First-principles data

Formula	Space group	System	Method	Remark	Result
La2MgZnTe5	Cmc21	Te vacancy, site 4a at 0 0.29 0.02	r²SCAN+rVV10 with HSE06 band edges	further charges may be stable	trap level Et − Ev (+1/+2) 1.03 eV; trap depth Ec − Et (+1/+2) 0.34 eV; trap level Et − Ev (0/+1) 1.32 eV; trap depth Ec − Et (0/+1) 0.05 eV
BaSi₂O₂N₂	Pbcn	(010) facet, outermost layer N, subsurface Si, from the bulk band edges	r2SCAN	-	VBM depth below vacuum 4.93 eV
rhombohedral boron monosulfide	-	substitutional bromine impurity at the sulfur site, growth conditions giving the lowest defect formation energy	r²SCAN+rVV10 with HSE06 band edges	-	formation energy ΔEf with the Fermi level at the center of the bandgap 3.46 eV
Mg₆GeO₈	Fm-3m	oxygen self-interstitial	r²SCAN with HSE06 band edges	-	trap level Et − Ev (+1/+2) 1.11 eV; trap depth Ec − Et (+1/+2) 5.08 eV; trap level Et − Ev (0/+1) 1.53 eV; trap depth Ec − Et (0/+1) 4.65 eV; trap level Et − Ev (-1/0) 4.51 eV; trap depth Ec − Et (-1/0) 1.68 eV
hafnium tin fluoride HfSn₂F₈	C2/m	-	r²SCAN+rVV10	-	monolayer electron affinity 1.45 eV; monolayer thickness excluding van der Waals radii 3.18 angstrom; center-to-center distance between adjacent layers in the bulk 5.24 angstrom; shortest interlayer contact 3.11 angstrom
GeSnS (89.3% Ge)	Pnma	random alloy	r²SCAN+rVV10	-	mixing energy per atom (ΔE_mix) 2.6 meV per atom; alloy interaction parameter 0.054 eV per shared site; mass density 4.23 g/cm^3; (V − V_Vegard)/V_Vegard 0.4 %
vanadium rhodium arsenide VRhAs	Pnma	(001) facet, outermost layer V, subsurface As, from the bulk band edges	HSE06	-	CBM depth below vacuum 3.64 eV
SrLaGaO₄ (strontium lanthanum gallate)	I4mm	substitutional magnesium impurity at the lanthanum site	r²SCAN with HSE06 band edges	further charges may be stable	trap level Et − Ev (-1/0) 1.58 eV; trap depth Ec − Et (-1/0) 3.20 eV
Sc₆SiS₅	C2/m	(010) facet, outermost layer Sc₂S₂, subsurface Sc₂SiS	r2SCAN	-	isotropic surface stress f (tensile positive) 1.2 N/m
HfZr3O8	I-42m	O vacancy, site 8i at 0.25 0.25 0.1, in the growth that favours it most	r²SCAN with HSE06 band edges	further charges may be stable	formation energy ΔEf with the Fermi level at the center of the bandgap -2.30 eV
SrO (strontia)	-	strontium vacancy migration, rock-salt, q=-2	CCSD(T) embedded in RPA+	not checked against measurements	Em (shortest jump, 3.65 Å) 1.93 eV
ordered Ga₀.₂₅Al₀.₇₅As	P-43m	arsenic self-interstitial	r²SCAN with HSE06 band edges	further charges may be stable	0–0 transition energy for hole capture starting from charge state -1 0.99 eV; dFC (hole capture, initial charge state -1) 0.18 eV; mean energy of the phonons coupled to hole capture by a centre of charge -1 32 meV; Huang–Rhys factor (lower bound) for hole capture in the -1 charge state 5.8; classical hole capture barrier from the configuration coordinate diagram (initial charge -1) 0.90 eV; PL peak position for radiative hole capture by the -1 charge state 0.81 eV
Pb₀.₇₅Rh₀.₂₅O₂	P4₂/mnm	random alloy	r2SCAN	-	average lead–oxygen nearest-neighbour (NN) separation 2.17 angstrom; average rhodium–oxygen nearest-neighbour (NN) separation 2.00 angstrom
MgSiAsP	Cc	(001) surface, ending in half a plane of AsP over MgSi, from the bulk band edges	HSE06	-	CBM depth below vacuum 4.10 eV
InGaZnO₄ (IGZO)	P2/m	substitutional nitrogen impurity at the oxygen site neighboring a substitutional aluminum impurity at the zinc site, atomically ordered alloy	r2SCAN	-	trap level Et − Ev (0/+1) 0.50 eV
Te (tellurium)	R-3	(10-11) facet, outermost layer Te, subsurface Te, Te, Te and Te	r²SCAN+rVV10	-	out-of-plane displacement of outer tellurium atoms (positive away from the slab centre) -0.04 angstrom